First-principles data

According to r2SCAN+rVV10, the reaction Si-O + NH3 → Si-NH2 + H-O of one molecule with one Si-O bond in a-CaMgSi2O6 (at one 1.65 Å bond picked for a low product, with the attacked Si bonded to 4 O, and the leaving O to 1 Si and 2 Mg at angles of 113° and 125° to the bond, at the transition state) (remark: a learned potential made the glass) has an imaginary wavenumber with the rest of the glass held still of 325 cm-1, a distance from the attacked Si to the leaving O of 2.44 Å, a distance from the attacked Si to the molecule's N of 1.82 Å, a distance from the molecule's N to the transferred H of 1.07 Å and a distance from the leaving O to the transferred H of 1.53 Å.
According to DFT-r2SCAN, Zr (P63/mmc) (in shear on (0001) along [2-1-10], other stresses relaxed) has a lowest phonon frequency (over a small supercell's wavevectors without the translations, negative if imaginary, at 15.8% shear strain) of 1.56 THz.
According to DFT-PBEsol, the densely packed, square-faceted A step on the (111) facet of Ni (Fm-3m) (unreconstructed, one layer high, from the vicinal (223) surface with terraces 9.9 Å wide, for the Ni atom with 7 neighbours within 2.94 Å) has an outward displacement from the bulk site (normal to the vicinal surface) of -0.10 Å, a mean change in its bond lengths from the bulk of -1.8 %, a centre of its occupied d states (relative to the Fermi level) of -1.66 eV and an atomic magnetic moment of 0.74 μB.
At the ωB97M-V//ωB97X-D3(BJ) level, the dipolar dissociation (DD) channel e⁻ + W(PF3)4 → [PF3]⁻ + [W(PF3)3]⁺ + e⁻ (gas phase) (remark: not checked against measurements) shows a thermochemical threshold energy at 0 K of 10.10 eV.
At the r2SCAN on HSE06 geometries level, zinc incorporated on the tin sublattice (ZnSn) in rutile O2Sn (P42/mnm) (charge +2, spin 2, about C2v symmetry, nucleus: Sn with 6 O at 2.01 to 2.16 Å, 2.16 Å from the atom with the most spin, mean of 2 alike) (remark: a lower, rearranged state exists) shows a net spin on the atom (in its Voronoi cell) of -0.008 electrons.
At the DFT-r2SCAN level, TiSi2 (Strukturbericht C54), (113) twin boundary, Sn on Ti site (substituting for Ti 3.5 Å from the boundary plane, one solute atom per 0.72 nm², with a the shortest axis and c the longest) (remark: not checked against measurements) shows a segregation energy from a substitutional site in bulk TiSi2 (negative if bound) of -0.18 eV.
At the r2SCAN on r2SCAN+rVV10 geometries level, intact adsorbed ZnEt2 on (0001) face of wurtzite-structure ZnO after hydroxylation, carrying 5.6 OH bridges per nm² (coverage 0.92 per nm²) (remark: the slab has an unscreened polarization field; at best metastable, as a reacted form is lower; a bond of the surface opens) shows a shift of the vacuum level by the adsorbate (relative to the adsorbate-free surface) of 0.83 eV.
According to RPBE//rev-vdW-DF2, the reaction Ir(Me-amd)(CO)2* → Ir(Me-amd)(CO)* + CO* on Ir(111) precovered with 5.6 NH per nm² (1.61 nm² cell, Me-amd: N,N'-dimethylacetamidinate) (remark: the layer has a lower arrangement that the search missed; the saddle has no imaginary mode on a rigid slab; the layer rearranges into a higher form than its reference, and a lower one may exist; the search may have missed a lower arrangement of the layer; the reactant is unbound in this method, so this means little) has an activation barrier from the adsorbed reactant of 0.52 eV.
At the DFT-r2SCAN level, hafnium incorporated on the yttrium sublattice (HfY) in cubic O3Y2 (Ia-3) (on the Y site with 6 O neighbours at a mean 2.28 Å, net spin 1 μB at charge 0 and 0 μB at charge -1, in a metastable form at charge 0) (remark: from an extrapolated curve; such barriers missed their lab check, and real ones can be far lower) shows a Marcus capture barrier (electron capture at charge 0) of 0.22 eV.
According to DFT-r2SCAN, an O atom (bonded to 2 Ga; to 3 Ga without the defect; 1.83 Å from the defect) at interstitial H (charge +1; as a hydroxyl; nearest metals Ga at 2.4 Å, Ga at 2.5 Å, Ga at 2.7 Å, Ga at 3.1 Å and Ga at 3.4 Å) in a-GaZnO (Ga:Zn = 5:1) (remark: not checked against measurements; a learned potential made the glass; includes a lasting rearrangement of the glass; without the cell's charged background, about 0.2 eV higher per unit of positive charge; with the core hole its sign may differ) has an initial-state O 1s binding-energy shift (relative to its element's mean in the defect-free film) of -0.16 eV and an initial-state O 1s binding-energy shift (relative to the same atom without the defect) of -0.45 eV.
At the HSE06 on r2SCAN geometries level, an O atom (bonded to 1 In and 2 Ga; 2.70 Å from the defect) at interstitial H (charge -1; as H on metal; nearest metals In at 1.8 Å, Zn at 2.5 Å, Ga at 2.9 Å, In at 3.1 Å and Ga at 3.1 Å) in melt-quenched amorphous InGaZnO4 (quench rate 3 K/ps) (remark: such values missed their lab check; a learned potential made the glass; usually not the lowest form at this charge; includes a lasting rearrangement of the glass) shows a quadrupole coupling C_Q of ¹⁷O of 5.21 MHz.
According to DFT-HSE06, Zn on Al's site next to interstitial H in alpha-Al2O3 (R-3c) (charge -1, spin 1/2, about C3 symmetry, nucleus: O with 3 Al at 1.81 to 1.91 Å and 1 Zn at 1.99 Å, 2.11 Å from the atom with the most spin, mean of 3 alike) (remark: this charge is never the stable one) has an isotropic ¹⁷O hyperfine coupling a of -41.5 MHz, an axial ¹⁷O hyperfine coupling b (A∥ = a + 2b) of -10.4 MHz, a quadrupole coupling eQVzz/h of ¹⁷O of 2.04 MHz, a field-gradient asymmetry η of 0.64, a net spin on the atom (in its Voronoi cell) of 0.056 electrons and a net s spin on the atom (in its PAW sphere) of 0.005 electrons.
At the RPBE//rev-vdW-DF2 level, the reaction SiH3Cl* → SiH2Cl* + H* on Co/Si-terminated CoSi(100) precovered with 3.2 Me-amd per nm² (1.56 nm² cell, Me-amd: N,N'-dimethylacetamidinate) (remark: not checked against measurements; the surface itself rearranges; the layer rearranges into a higher form than its reference, and a lower one may exist; it may split as it lands; the layer rearranges into a lower form than its reference; the layer has a lower arrangement that the search missed) shows a reaction energy (each species adsorbed separately) of -0.45 eV.
According to r2SCAN+rVV10 on rescaled r2SCAN geometries, the B–vacancy complex in V (Im-3m) (B next to 14 V) (remark: not checked against measurements; run without spin, though r2SCAN would give the crystal moments) has a binding energy of interstitial B to the vacancy (positive if they attract, without zero-point energy) of 2.45 eV and a binding energy of interstitial B to the vacancy (positive if they attract, with zero-point energy from r2SCAN) of 2.51 eV.
At the rev-vdW-DF2 level, Ru(CH2CHCHCH2) adsorbed on the Ru(10-15) surface precovered with 8.9 × 10^14 O atoms/cm² (1.35 nm² cell) (remark: the layer rearranges into a higher form than its reference, and a lower one may exist; the search may have missed a lower arrangement of the layer) shows a shortest bond from adsorbate Ru to surface Ru of 2.56 Å, a longest Ru-C bond length within the adsorbate of 2.25 Å and a longest C-C bond length within the adsorbate of 1.43 Å.
According to r2SCAN+rVV10, an O atom (in C12H27HfO3; bonded to C and Hf; one of 3 alike) of reacted Hf(OtBu)4 (split into C12H27HfO3 (on O) and C4H9O (on Mo)) on Mo(110), with half a layer of O in threefold hollows (2×1) (coverage 0.55 per nm²) (remark: other products may be lower) has a bond length O-C of 1.42 Å, a bond length O-Hf of 1.91 Å and a height above the adsorbate-free surface's top heavy atom of 3.0 Å.
According to DD-r2SCAN, aluminum incorporated on the hafnium sublattice (AlHf) in HfO4Zr (Pc) (net spin 1 μB at charge 0 and 0 μB at charge -1) (remark: the same atoms are lower as another defect; the host also self-traps holes; such values missed their lab check) has a vertical emission energy if radiative (hole capture at charge -1) of 0.13 eV and a vertical photoionization energy (hole release from charge 0) of 3.03 eV.
At the HSE06 on r2SCAN geometries level, a Zn atom (bonded to 6 O; 3.68 Å from the defect) at an O vacancy (charge 0; the missing O was bonded to 1 In, 1 Ga and 2 Zn; nearest metals Ga at 1.4 Å, Zn at 1.6 Å, Zn at 1.7 Å, In at 2.7 Å and Zn at 3.3 Å) in amorphous 5:1:6 indium-gallium-zinc oxide (remark: such values missed their lab check; a learned potential made the glass) shows a quadrupole coupling C_Q of ⁶⁷Zn of -17.9 MHz.
According to DFT-r2SCAN, an O atom (bonded to 1 In, 1 Ga and 1 Zn; 3.79 Å from the defect) at an O vacancy (charge +2; the missing O was bonded to 3 In and 1 Zn; nearest metals In at 2.2 Å, In at 2.4 Å, In at 2.4 Å, Zn at 2.9 Å and Ga at 3.5 Å) in amorphous 2:1:1 indium-gallium-zinc oxide (remark: such values missed their lab check; a learned potential made the glass; includes a lasting rearrangement of the glass) has a quadrupole coupling C_Q of ¹⁷O of 4.44 MHz and a field-gradient asymmetry η of 0.61.
According to r2SCAN+rVV10, the reaction Si-CH3 + HBr → Si-Br + CH4 of one molecule with one Si-CH3 bond in organosilicate glass (SiCOH) in porous form (methyl:Si = 2:3, cell formula Si27C18O45H54) (lowest found in a search over such bonds) (remark: this method missed its lab check on reaction energies; the glass is a bond-switching model) has a reaction energy (from the free gas and the empty glass, with the by-product removed to the gas, negative if favourable) of -1.05 eV.
According to ωB97X-D3(BJ), gaseous Rh(PF3)4 has a dipole moment of 0.02 D.
At the rev-vdW-DF2 level, NH2 on the Rh(211) surface at a hexafluoroacetylacetonate precoverage of 1.7 nm⁻² (1.78 nm² cell, hfac: hexafluoroacetylacetonate) (remark: this method missed its lab check on clean surfaces; the layer has a lower arrangement that the search missed; the search may have missed a lower arrangement of the layer; the clean surface's cell may differ in width) shows a change in adsorption energy from the clean surface (positive if weaker) of -0.09 eV.
According to DFT-r2SCAN, interstitial Cl in non-crystalline Ga-Zn oxide of metal ratio Ga:Zn = 1:5 (charge -1, as a chloride ion, with Cl bonded to Zn at 2.33 Å, Zn at 2.54 Å, Zn at 2.66 Å, Zn at 2.82 Å) (remark: a learned potential made the glass) has a highest harmonic wavenumber of the defect's atoms, with the host held of 260 cm-1 and a Bader charge of that Cl of -0.68 e.
According to HISS, Ga on Ge's site next to Ga on Ge's site in diamond-cubic Ge (Fd-3m) (net spin 1 μB at charge -1 and 0 μB at charge -2) (remark: the pair isn't bound at some charges; such values missed their lab check) has an effective phonon energy (charge -1, along the -1/-2 configuration coordinate) of 17 meV, a relaxation energy (charge -2, from the geometry of charge -1) of 0.22 eV, a Huang Rhys factor (charge -2, from the geometry of charge -1) of 9.9, an effective phonon energy (charge -2, along the -1/-2 configuration coordinate) of 23 meV and an emission width at 0 K (electron capture at charge -1) of 0.17 eV.
At the r2SCAN+rVV10 level, an adatom of F on free-standing monolayer SnSe (puckered) (remark: one charge is never the lowest in HSE06 (negative U); such values missed their lab check) shows a transition level above valence band (+1/0) of 0.33 eV, a transition level below conduction band (+1/0) of 1.05 eV, a transition level relative to the vacuum level (+1/0) of -4.32 eV, a transition level above valence band (0/-1) of 0.33 eV, a transition level below conduction band (0/-1) of 1.06 eV and a transition level relative to the vacuum level (0/-1) of -4.33 eV.
According to DFT-r2SCAN, an H that isn't a hydroxyl's at an O vacancy holding one H (charge 0; with one electron trapped on metals) in amorphous 2:3:1 indium-gallium-zinc oxide (remark: not checked against measurements; a learned potential made the glass; such forms are almost never the stable ones; some sites may ionize in a larger cell; some sites aren't minima in HSE06; some sites have a separate and much higher structure than the next lower charge's) has an isotropic ¹H hyperfine coupling (mean over 22 sites) of 75 MHz, an isotropic ¹H hyperfine coupling (lowest of 22 sites) of 5.0 MHz, an isotropic ¹H hyperfine coupling (highest of 22 sites) of 368 MHz, a scatter (1σ) of the isotropic ¹H hyperfine coupling (over 22 sites) of 96 MHz, an isotropic ¹H hyperfine coupling (mean over the 5 sites where it's bonded to 1 Ga) of 29 MHz and an isotropic ¹H hyperfine coupling (mean over the 3 sites where it's bonded to 2 In) of 165 MHz.
According to r2SCAN+rVV10//rev-vdW-DF2, Al(CH3)3_ad → Al(CH3)2_ad + CH3_ad on Ta-precovered Al3Ta(110) (Al-term., 17.9 Ta_ad/nm²) (1.4 nm² cell) (remark: this method puts whole depositions too far uphill; an adsorbed state may be short-lived; it may split as it lands) has a reaction energy (each species adsorbed separately) of -1.07 eV.
According to finite-field PBEsol, those unreacted O-H bonds that were held in place (4 per cell) around the step O-MoF5* + H2O → O-MoF4(OH)* + HF (earlier: MoF6 binds at O-H and loses F as HF) on HfO2(-111) (monoclinic, hydroxylated, terminal OH 2.3/nm², bridging OH 2.3/nm²) (1.3 nm² cell) (remark: not checked against measurements; other bonds also changed, which the equation doesn't show; the product may have lower forms; each bond is taken as a local mode) has a summed infrared intensity of their stretches (after the step, field normal to the surface) of 48 km/mol.
According to rev-vdW-DF2, the reaction C2H6* → C2H5* + H* on Al-terminated D023-ZrAl3(110) (remark: this method missed its lab check) has an activation barrier from the adsorbed reactant of 1.33 eV and an energy of the transition state relative to the gas-phase reactant of 1.12 eV.
According to DFT-PBEsol, randomly distributed Sn_Al substitutional defects in Al2Cu (I4/mcm) (6.2 per 100 lattice sites, or 9% of the Al sites) has a shortest distance from Sn to the nearest Sn of 2.90 Å, a shortest distance from Sn to the nearest Cu of 2.61 Å, a shortest distance from Sn to the nearest Al of 2.72 Å, a shortest distance from Cu to the nearest Cu of 2.41 Å, a shortest distance from Cu to the nearest Al of 2.48 Å and a shortest distance from Al to the nearest Al of 2.64 Å.
According to B3LYP-D4/C-PCM, the first transition state in the aqueous cleavage of the Si-Si bond of SiH3-SiH3 (a cluster model of silicon) by F⁻ (6 further explicit waters, etchant at 1 mol/L, associative path; at this point: Si-F forms) has a Si-Si distance (bond to the leaving group) of 2.335 Å, a magnitude of the imaginary frequency of 67 cm-1, a Si-F distance (forming bond) of 2.355 Å and an angle between the forming bond and the bond to the leaving group of 74 degrees.
According to r2SCAN + T-matrix, a substitutional scandium dopant (ScSi) in diamond cubic Si (charge +1, Sc relaxed off the site) (remark: not checked against measurements; rough, as its electronic state depends on the k-points; rough, as an atom is too loosely held to be harmonic; sensitive to a small gap between the defect's levels) has a lowest resonant phonon-scattering frequency (sharp or broad, from the scattering phase shifts) of 1.7 THz.